Computed values

[r²SCAN] intermetallic MgZr2Rh in P4mm, P = 6 GPa: volume per atom = 18.6 Å3/atom
[GGA-PBEsol] scandium gallium nitride Sc2GaN3 in I4/mmm, (001) plane strained biaxially by +1%: calculated VBM–CBM gap = 0.36 eV
[WC] ordered AlP0.6As0.4 in R3m, (0001) plane strained biaxially by -1.2%: calculated E_g (direct) = 2.208 eV
[GGA-PBEsol] KLiSeO4 in F-43m: volume per atom = 18.8 Å3/atom